Calculated properties

Formula; Theory; Remark; Ru-H distance (new bond in the first product) [Å]; Ru-H Mayer bond order (new bond in the first product); Hirshfeld charge on the Ru in the first product [e]
gas-phase ligand-exchange reaction RuHF4 + BH3 → RuH2F3 + BH2F; ωB97X-D3(BJ); "a species has a lower, rearranged form; a species is a high-lying doublet, not what would really form"; 1.53; 0.94; 0.71